[r2SCAN+D3(BJ)] BiTeF [P3m1], +0.8% uniaxial strain along [11-20] (remark: without LO-TO splitting): highest zone-center phonon frequency = 177 cm⁻¹
[GGA-PBEsol] Ga6P2As3Sb [No. 156]: formation energy = -0.27 eV per atom
[PET-OMat-S (machine-learned potential)] CaLaNi2As2 [P-3m1]: elastic constant C44 = 35.65 GPa, Poisson's ratio (Hill average) = 0.299, longitudinal speed of sound in a polycrystal = 4.567 km/s, transverse speed of sound in a polycrystal = 2.447 km/s, elastic Debye temperature = 299.0 K
[GGA-PBEsol] Ca2PtSe [No. 123]: formation energy = -1.24 eV per atom